Computed values

According to vdW-DF-C09, IrNiSn4(101) (P4/mmm) (14.5 Å thick film) (remark: doubtful: it includes the strain energy of another functional's geometry) has an E_surf of 1.0 J/m2.